crystal & symmetry & system & method & result \\
\hline
BaAgP3O9 & P212121, no. 19 & neutral phosphorus vacancy, site 4a at 0.11 0.65 0.64, P-rich & DFT-r2SCAN & energy of formation 9.52 eV \\
(1-11)-oriented C18H36La2O18S6 surface & P-1, no. 2 & HO (out of CH3O2S) termination above 2 H, C, CH, O, HOS, CO, CH2OS (out of CH3O2S) and H, from the bulk band edges & DFT-HSE06 & electron affinity 1.23 eV \\